Computed values

Within RPBE, interfacial H in the Cu(111)/TaN(111) coincidence cell (rocksalt TaN terminated by Ta) (one solute atom per 0.72 nm², matched at 13:9 surface cells, rotated by 13.9°, TaN strained by -2.3% and -2.3%) (remark: not checked against measurements; an idealized interface, with no sites tried inside the TaN; the partner has distorted) is found to have a solute binding energy at the most stable site relative to an interstitial site in bulk Cu, negative if bound of -0.61 eV.